B3LYP predicts that Cu2InAlO4 [P-3m1] has a computed widest gap in the density of states around E_F of 2.633 eV and a computed energy of the lowest unoccupied state relative to the highest occupied state of 2.633 eV.
BLYP gives a (101̄0)-oriented slab of Hg2 Na1 (roughly 14 Å in thickness, outermost Hg sites occupied by Ag) a workfunction of 3.51 eV.
DFT-PBEsol predicts that C3 Ta1 Zr2 [Immm, orthorhombic] has a computed band gap of 0.00 eV.
DFT-PBEsol gives a (110)-oriented slab of gallium bismide (GaBi) (roughly 9 Å in thickness, outermost Bi sites occupied by P) a workfunction of 4.76 eV.